- H2O2* → OOH* + H* on Rh(111) precovered with 11.9 O/nm², 1.01 nm² surface supercell: harmonic transition-state theory on rev-vdW-DF2 (remark: this method missed its lab check on clean surfaces' barriers; the layer rearranges into a higher form than its reference, and a lower one may exist; an adsorbed state may be short-lived) log10 of the backward rate constant in s⁻¹ (300 °C, per site at unit coverages) 12.9
- p(2×2)-reconstructed Ge(100) slab (initially adsorbate-free, tilted dimers) with HBr added at an areal density of 3.1 nm⁻², recoil ejection of Br from the surface, momentum imparted along the outward normal to the topmost atom, Br, held to the surface by 1 Br-Ge bond, 1.28 nm² surface cell at 0 K: r2SCAN molecular dynamics (remark: this method missed its lab check on differences between elements' cohesive energies) threshold recoil energy 3.83 eV, ratio of the threshold recoil energy to the frozen-atom removal energy 1.17
- V on Si's site near the interface of nitrided SiO2 on the polar faces of 4H-SiC, 4H-SiC (0001) Si-face/SiO2 after nitridation, interface 1, 3.1 Å into the 4H-SiC: HSE06 hybrid DFT (remark: one site in one model) transition level above valence band of 4H-SiC (+1/0) 0.76 eV, transition level above valence band of 4H-SiC (0/-1) 1.70 eV
- m-HfO2, (Ta_Hf + Si_Hf) complex, charge 0, spin 1/2, about C1 symmetry, nucleus: O with 3 Hf at 2.06 to 2.14 Å, 2.72 Å from the atom with the most spin: HSE06 hybrid DFT principal ¹⁷O hyperfine value (smallest in size) -29.6 MHz, principal ¹⁷O hyperfine value (middle in size) -29.8 MHz, principal ¹⁷O hyperfine value (largest in size) -39.6 MHz, core-polarization part of the isotropic ¹⁷O hyperfine coupling 1.92 MHz
- amorphous SiO2 with 4.1 Si-CH3 per nm², N atom (in NH; bonded to H, and to C and Si of the surface) of reacted atomic N (turned into CH3N (with CH3 from the slab, on Si)), coverage 0.69 per nm²: HSE06 ΔSCF on r2SCAN+rVV10 geometries (remark: not checked against measurements; one small patch, and a learned potential made the glass; other products may be lower) core-level N 1s binding-energy shift (relative to N bonded to 3 H in gaseous NH3) -1.32 eV
- amorphous oxide of In and Zn in the atomic ratio 1:2, O atom (bonded to 2 In and 2 Zn; 3.15 Å from the defect) at interstitial H (charge -1; as a hydroxyl; nearest metals Zn at 2.3 Å, In at 2.4 Å, Zn at 2.5 Å, Zn at 2.6 Å and In at 3.1 Å): r2SCAN meta-GGA (remark: such values missed their lab check; a learned potential made the glass; it may ionize in a larger cell; metals trap two of the electrons, and in HSE06 such forms are almost never as stable as charge +1; includes a lasting rearrangement of the glass; the sign means little, as η is near 1) quadrupole coupling C_Q of ¹⁷O 2.28 MHz, field-gradient asymmetry η 0.98
- α-AlF3(01-12), five-coordinated site, reaction Al(OiPr)* + F* + iPrOH(g) → Al(OiPr)2* + HF(g) at a top Al atom (originally bonded to 5 F), surface unit cell of 1.92 nm²: rev-vdW-DF2//r2SCAN+rVV10 (remark: not checked against measurements; a state may be metastable) reaction energy of the ligand's uptake 0.92 eV
- AgCl(100), reaction Ag* + Cl* + C2H6(g) → Ag vacancy + Ag(C2H5)(g) + HCl(g) at a top Ag atom (originally bonded to 4 Cl), 1.81 nm² cell: r2SCAN+rVV10 (remark: this method missed its lab check on which materials etch; the whole slab distorted, so it may not be the real surface) overall reaction energy per atom removed 4.57 eV
- amorphous InGaZnO4, In atom (bonded to 5 O; to 6 O without the defect; 2.13 Å from the defect) at an O vacancy (charge +2; the missing O was bonded to 3 In; nearest metals In at 2.1 Å, In at 2.2 Å, In at 2.4 Å, Ga at 3.2 Å and In at 3.3 Å): r2SCAN meta-GGA (remark: such values missed their lab check, which had only other elements; a learned potential made the glass) quadrupole coupling C_Q of ¹¹⁵In -171 MHz, field-gradient asymmetry η 0.00
- c-In2O3, (Mo_In + Al_In) complex, +2 charge state, spin-1/2, at In sites with 6 and 6 O neighbors at average distances of 2.18 and 2.19 Å respectively, near-C1 symmetry: r2SCAN on HSE06 geometries net spin on all the Al atoms 0.00 electrons, net spin on all the In atoms 0.04 electrons, net spin on all the Mo atoms 0.81 electrons, net spin on all the O atoms 0.15 electrons
- diffusion of the interstitial H along the coincidence interface of RuAl(110) with Ti-terminated TiN(111), matched at 13:21 surface cells, rotated by 11.3°, TiN strained by 1.7% and -1.2%: GGA-PBEsol (remark: the same calculation in r2SCAN missed its lab check; an idealized interface) segregation energy from the same defect in bulk RuAl (negative if bound) -0.65 eV
- cubic W (Pm-3n), A15, tension ∥ [100], all other σij = 0: r2SCAN meta-GGA (remark: past the first instability in r2SCAN) transverse strain (along [010], at 30% tensile strain) -5.1 %, transverse strain (along [010], at 32.5% tensile strain) -5.3 %, transverse strain (along [010], at 35% tensile strain) -5.6 %, transverse strain (along [010], at 37.5% tensile strain) -5.8 %, transverse strain (along [010], at 40% tensile strain) -6.1 %
- Si(100)-(2×1), with one OH and one H on each dimer, and every OH on the same side of the row, reacted Hf(NEt2)4 (turned into C16H41HfN4 (with H from the slab, on O)), coverage 0.42 per nm²: r2SCAN on r2SCAN+rVV10 geometries (remark: the surface is metastable, as it has a lower form; other products may be lower) shift of the vacuum level by the adsorbate (relative to the adsorbate-free surface) -0.33 eV
- diamond(111), with one H on each top C atom, after adsorbing 2.3 HF per nm², surface unit cell of 0.88 nm²: r2SCAN+rVV10 (remark: a rebuilt layer, which a real surface needn't reach; from a provisional projection) mean H-F ICOHP (added H bonded to 1 F) -9.30 eV, mean H-F bond order ICOBI (added H bonded to 1 F) 0.66
- HfN (Fm-3m), Rh on N's site: RPBE on r2SCAN geometries (remark: not checked against measurements) solution energy (against bulk Rh and N2) 5.28 eV
- shorted metal-ferroelectric-metal structure of Pca2_1 Hf0.5Zr0.5O2(001) with Al(111) as top and bottom electrodes, 8 cation layers thick, ordered alloy, fcc Al strained to match the film, abrupt interfaces, single domain, polarization relative to cubic fluorite: TASK on r2SCAN+rVV10 geometries (remark: the same calculation in r2SCAN+rVV10 missed its lab check; the electrode is strained by up to 6.9%; includes any change in the interface's bonding) change in the electron barrier on polarization switching (pointing away from the electrode minus toward it) -0.24 eV
- gaseous Ga(CH2tBu)Cl2, name: dichloro(neopentyl)gallium: binary-encounter-Bethe (BEB) theory on G0W0 levels//ωB97X-D3(BJ) (remark: not checked against measurements) electron energy at the peak of the ionization cross section 72 eV
- elementary reaction *Al(Me-amd)(CH3)2 → *Al(Me-amd)(CH3) + *CH3 on RuAl(110) (Al/Ru termination), Me-amd: N,N'-dimethylacetamidinate: RPBE//rev-vdW-DF2 activation barrier from the adsorbed reactant 0.21 eV, energy of the transition state relative to the gas-phase reactant 0.25 eV
- cubic Ga7AlAs8 (F-43m), point defect Pt_Al, alloy with an ordered atomic arrangement: DD-RSH-CAM distance from the Pt atom to its nearest neighbour, As (charge -2) 2.41 Å, displacement of the Pt atom from the lattice site (charge -2) 0.10 Å
- amorphous mixed oxide of indium, gallium and zinc in the atomic proportions 1:4:1, 12 Zn atoms, quenched sample no. 4, free of defects: r2SCAN with semicore states (remark: such values missed their lab check; a learned potential made the glass) mean size of the quadrupole coupling C_Q of ⁶⁷Zn (over all) 27.4 MHz, mean size of the quadrupole coupling C_Q of ⁶⁷Zn (over the 8 bonded to 4 O) 26.5 MHz, mean size of the quadrupole coupling C_Q of ⁶⁷Zn (over the 3 bonded to 5 O) 21.9 MHz
- ZnO, (Va_O + Ga_Zn) complex, N↑ − N↓ equivalent to 0 μB at q = +3 and 1 μB at q = +2, higher-lying local minimum at q = +3: DD-r2SCAN (remark: one charge is never the lowest (negative U); the pair isn't bound at some charges) transition level above valence band (+3/+2) 1.59 eV, transition level below conduction band (+3/+2) 1.76 eV
- Si dangling bond (backed by three N) after O addition, near the interface of Si3N4 on the polar faces of GaN, amorphous Si3N4 on GaN(000-1) (N face), interface no. 2, 1.0 Å from the interface into the Si3N4: TASK (remark: one site in one model; a lower structure may be missing; the passivant also bonds to other atoms; its rebonding leaves an atom further out short of a bond; the same calculation in HSE06 missed its lab check) transition level above valence band of GaN (+1/-1) 1.13 eV
- hydroxylated α-Al2O3(1-102) with 4.1 μ1-OH and 4.1 bridging OH per nm², ordered monolayer of the aminosilane C8H21NSi (O-H* + R-SiMe2(NMe2) → O-SiMe2R* + HNMe2, R = butyl), 2.05 molecules/nm², 1 per cell: r2SCAN+rVV10 on rev-vdW-DF2 geometries (remark: this kind of calculation missed its lab check; such changes were mostly too negative) change in work function on coating (the step in the vacuum level, with no band bending) 0.21 eV
- Y-doped polar orthorhombic Hf0.5Zr0.5O2 (Pca2₁) with Y on 12.5% of cation sites and charge-compensating vacancies on 3.12% of O sites, polar-phase (111) in-plane lattice, ε∥ = -2%, this phase in its lowest-energy epitaxial orientation, single quasirandom Hf14Zr14Y4O62 supercell: r2SCAN meta-GGA (remark: not checked against measurements) energy relative to the polar Pca21 film -0.3 meV per formula unit
- Sb/Ti(0001) (single adatom): RPBE (remark: the same calculation in r2SCAN+rVV10 missed its lab check on barriers) hopping diffusion barrier in the easiest direction 0.044 eV
- α-Ga2O3 (R-3c), interstitial Si, charge +4: HSE06 hybrid DFT on-site force constant of Si (softest direction) 28.5 eV/Å², on-site force constant of Si (intermediate direction) 28.5 eV/Å², on-site force constant of Si (stiffest direction) 41.2 eV/Å²
- Mg-doped monoclinic HfO2 (P21/c) with 3.12% of cation sites doped, charge-compensating O vacancies on 1.56% of O sites and uncompensated O vacancies on a further 1.56%, zero external stress, random alloy modelled by one Hf31MgO62 SQS: HSE06 hybrid DFT (remark: not checked against measurements) theoretical band gap (counting any defect levels) 2.93 eV
- Ni(CH2CHCH2)2* → Ni(CH2CHCH2)(CH2CCH2)* + H* on the Ni-terminated (100) surface of δ-Ni2Si (b < a < c setting) with 8.6 SiCl/nm² preadsorbed, 1.05 nm² surface supercell: r2SCAN+rVV10//rev-vdW-DF2 (remark: this method puts whole depositions too far uphill; the surface itself rearranges; the layer rearranges into a lower form than its reference; an adsorbed state may be short-lived; the layer has a lower arrangement that the search missed) reaction energy (each species adsorbed separately) 1.44 eV
- amorphous oxide of In and Zn in the atomic ratio 1:5, O atom (neighbours Zn at 1.97 Å (which has 4 O), In at 2.06 Å (4 O), In at 2.10 Å (5 O); 2.43 Å from the defect) at an O vacancy holding one H (charge +1; as H on metal; the missing O was bonded to 2 In and 2 Zn; nearest metals Zn at 1.9 Å, In at 2.2 Å, In at 2.4 Å, Zn at 2.7 Å and Zn at 3.6 Å): HSE06 on r2SCAN geometries (remark: such values missed their lab check; a learned potential made the glass) quadrupole coupling C_Q of ¹⁷O 5.70 MHz, field-gradient asymmetry η 0.47
- amorphous oxide of Ga and Zn in the atomic ratio 1:2, Zn atom (bonded to 4 O; 3.61 Å from the defect) (the higher in coupling of 2 such) at an O vacancy holding two H (charge 0; as two H on metals; the missing O was bonded to 2 Ga and 1 Zn; nearest metals Zn at 1.7 Å, Ga at 2.3 Å, Ga at 2.3 Å, Zn at 3.4 Å and Ga at 3.4 Å): HSE06 on r2SCAN geometries (remark: such values missed their lab check; a learned potential made the glass) quadrupole coupling C_Q of ⁶⁷Zn 27.2 MHz
- amorphous oxide of In and Ga in the atomic ratio 3:1, O atom (neighbours Ga at 1.98 Å (which has 4 O), Ga at 2.08 Å (5 O), In at 2.24 Å (5 O), In at 2.29 Å (5 O); 2.19 Å from the defect) at an O vacancy (charge +2; the missing O was bonded to 2 In and 1 Ga; nearest metals In at 2.3 Å, Ga at 2.3 Å, In at 2.4 Å, Ga at 3.2 Å and In at 3.4 Å), broadening of 1 eV, energy axis shifted so the ZnO peak matches experiment: r2SCAN with a full core hole (remark: not checked against measurements; a learned potential made the glass; includes a lasting rearrangement of the glass) peak cross-section of the O K-edge absorption (1st of 3 peaks) 1.10 Mb, peak cross-section of the O K-edge absorption (2nd of 3 peaks) 0.78 Mb, peak cross-section of the O K-edge absorption (3rd of 3 peaks) 0.71 Mb
- a single Zn adatom at an A step (with a square microfacet) of Pd(111): RPBE (remark: the slab's magnetism may be an artefact) energy at the step's foot relative to the terrace -0.645 eV